[DFT-r2SCAN] tetragonal BaPd2As2 (I4/mmm): electrons per atom (filled shells, As 4p) = 3.8, band centre from the Fermi level (filled shells, As 4p) = -3.31 eV
[DFT-r2SCAN] tetragonal NbAu (P4/mmm): permittivity at 633 nm (ε1) = -6.5, permittivity at 633 nm (ε2) = 18
[DFT-r2SCAN] trigonal Sr2Ag6Sn (P-3m1): states at the Fermi level per eV per atom of its element (Sr 4d) = 0.62, states at the Fermi level per eV per atom of its element (Ag 4d) = 0.038, states at the Fermi level per eV per atom of its element (Sn 5s) = 0.047, states at the Fermi level per eV per atom of its element (Sn 5p) = 0.34
[DFT-r2SCAN] Cu2CdGeTe2S2 (C2): field gradient Vzz (S) = 11.2 ×10²¹ V/m², field gradient's asymmetry (S) = 0.30, quadrupole coupling size (S) = 18.8 MHz, highest NQR line (S) = 9.56 MHz
[DFT-r2SCAN] monoclinic YCoIn (C2/m): elastic constant (C44) = 51.5 GPa, elastic constant (C55) = 45.3 GPa, elastic constant (C66) = 58.1 GPa, elastic constant (C15) = 11.6 GPa, elastic constant (C25) = 2.0 GPa, elastic constant (C35) = -7.4 GPa
[DFT-r2SCAN] orthorhombic manganese phosphide: mean Bader charge (Mn) = 0.71 e, mean Bader charge (P) = -0.71 e
[DFT-r2SCAN] ε-NiIn: unscreened plasma energy of free electrons = 5.17 eV, least unscreened plasma energy over polarisations = 3.00 eV, lowest plasmon = 12.22 eV, plasmonic quality −ε1/ε2 at 633 nm = 0.34, sunlight absorbed by an opaque piece = 38 %, daylight through a 10 nm film = 33 %
[r2SCAN+rVV10] orthorhombic Ba5P2OS (Cmc21): mean Bader charge (Ba) = 1.34 e, mean Bader charge (P) = -1.91 e, mean Bader charge (O) = -1.44 e, mean Bader charge (S) = -1.45 e
[DFT-r2SCAN] orthorhombic Ti4CoN2 (Cmcm): bulk modulus = 215 GPa
[DFT-HSE06] tetragonal Pd4Au3Sb (I4/mmm): computed band gap with spin-orbit coupling = 0.00 eV
[DFT-r2SCAN] monoclinic CsSc(CO3)2 (C2/c): mean electron mass = 1.20 electron masses
[r2SCAN+rVV10] orthorhombic C18H12BeN2O2S2 (Aea2): quadrupole coupling size (Be) = 0.352 MHz, highest NQR line (Be) = 0.177 MHz, field gradient Vzz (O) = 13.7 ×10²¹ V/m², field gradient's asymmetry (O) = 0.57, quadrupole coupling size (O) = 8.47 MHz, highest NQR line (O) = 2.41 MHz